Cd4MnTe5 (I-4) | Boltzmann equation in r2SCAN (remark: without scattering by spins) | ratio of the best direction's lattice thermal conductivity to the worst's at 300 K by the Boltzmann equation in r2SCAN: 1.06 | lattice thermal conductivity in its worst direction at 300 K by the Boltzmann equation in r2SCAN: 4.73 W/(m K) | mean lattice thermal conductivity at 300 K by the Boltzmann equation in r2SCAN: 4.94 W/(m K)